Calculated properties

monoclinic Y6Ir2Te3Se [C2/m] by r2SCAN+rVV10 => interband ε2 at 0.5 eV 28, interband ε2 at 0.75 eV 28, interband ε2 at 1 eV 15, interband ε2 at 1.25 eV 12, interband ε2 at 1.5 eV 9.1, interband ε2 at 2 eV 4.9
Y2Ag3SnS6 [C2/m] by r²SCAN => interband ε2 at 3 eV 4.4, interband ε2 at 5 eV 10
V3Cr [R-3m] by r²SCAN => interband ε2 at 3 eV 22, interband ε2 at 5 eV 9.6
tetragonal Hf4IrCu [P4/mmm] by r²SCAN => interband ε2 at 3 eV 16, interband ε2 at 5 eV 11
ScSe [P63/mmc] by r²SCAN => interband ε2 at 0.5 eV 25, interband ε2 at 0.75 eV 27, interband ε2 at 1 eV 21, interband ε2 at 1.25 eV 15, interband ε2 at 1.5 eV 12, interband ε2 at 2 eV 5.4
hexagonal BaPt2Zn3 [P6/mmm] by r²SCAN => interband ε2 at 0.5 eV 53, interband ε2 at 0.75 eV 32, interband ε2 at 1 eV 26, interband ε2 at 1.25 eV 18, interband ε2 at 1.5 eV 13, interband ε2 at 2 eV 8.1
trigonal Ca2RhZn6 [P-3m1] by r²SCAN => interband ε2 at 0.5 eV 89, interband ε2 at 0.75 eV 73, interband ε2 at 1 eV 43, interband ε2 at 1.25 eV 39, interband ε2 at 1.5 eV 28, interband ε2 at 2 eV 17
tetragonal YRu2RhB [P4/mmm] by r²SCAN => interband ε2 at 3 eV 24, interband ε2 at 5 eV 12
hexagonal YbAgBi [P63mc] by r2SCAN+rVV10 => interband ε2 at 0.5 eV 26, interband ε2 at 0.75 eV 17, interband ε2 at 1 eV 10, interband ε2 at 1.25 eV 10, interband ε2 at 1.5 eV 13, interband ε2 at 2 eV 11
orthorhombic Ba4IrGa3 [Pmm2] by r²SCAN => interband ε2 at 0.5 eV 41, interband ε2 at 0.75 eV 25, interband ε2 at 1 eV 20, interband ε2 at 1.25 eV 19, interband ε2 at 1.5 eV 15, interband ε2 at 2 eV 14
rhombohedral PdCu6 [R-3m] by r²SCAN => interband ε2 at 3 eV 7.1, interband ε2 at 5 eV 5.2
rhombohedral La2CF [R3m] by r²SCAN => interband ε2 at 0.5 eV 0.00, interband ε2 at 0.75 eV 0.56, interband ε2 at 1 eV 4.4, interband ε2 at 1.25 eV 5.3, interband ε2 at 1.5 eV 6.1, interband ε2 at 2 eV 7.0